{"formula": "hydroxylated m-HfO₂(1̄11) (2.3 terminal OH/nm², 2.3 bridging OH/nm²)", "case": "reaction OH* + BuSH → SBu* + H2O (BuSH = butanethiol), 1.31 nm² supercell", "xc": "r2SCAN+rVV10", "remark": "this method missed its lab check on barriers; a lower path may exist", "activation energy from the adsorbed state [eV]": 0.33, "ETS relative to the separated reactants [eV]": -0.92}